Calculated properties

[RPBE//r2SCAN+rVV10] clean (110) surface of tungsten, H2O adsorbed on a full inhibitor layer of methanethiol (bound by MeSH → CH3S* + ½ H2; 8.1 per nm²), 1.48 nm² of surface per supercell (remark: r2SCAN+rVV10 missed its lab check on layers' densities and losses): energy change on adsorption of the intact molecule (negative if bound) = 0.13 eV
[rev-vdW-DF2//r2SCAN+rVV10] bare (100) face of TiN, tricarbonyl(1,3-cyclohexadiene)ruthenium adsorbed on a full inhibitor layer of ethanol (bound by EtOH → C2H5O* + ½ H2; 6.7 per nm²), 1.78 nm² of surface per supercell (remark: not checked against measurements; its electronic state is in doubt): energy change on adsorption of the intact molecule (negative if bound) = -0.40 eV
[rev-vdW-DF2//r2SCAN+rVV10] SiOCH model surface of methylated a-SiO₂ (2.8 Si-CH₃/nm², 1.4 OH/nm²), H2 adsorbed on a full inhibitor layer of butyltrihydroxysilane (bound by Si(nBu)(OH)3 → SiC4H11O3* + H*; 2.8 per nm²), 1.45 nm² of surface per supercell (remark: r2SCAN+rVV10 missed its lab check on layers' densities and losses; one patch of a glass that a learned potential made; the slab may have a lower form): energy change on adsorption of the intact molecule (negative if bound) = -0.10 eV
[r2SCAN+rVV10] Ru(0001) surface covered by a quarter monolayer of oxygen on hcp sites in a (2×2) pattern, tetrakis(dimethylamido)hafnium adsorbed on a full inhibitor layer of aniline (bound by aniline → C6H6N* + ½ H2; 4.0 per nm²), 1.76 nm² of surface per supercell (remark: not checked against measurements): energy change on adsorption of the intact molecule (negative if bound) = -0.72 eV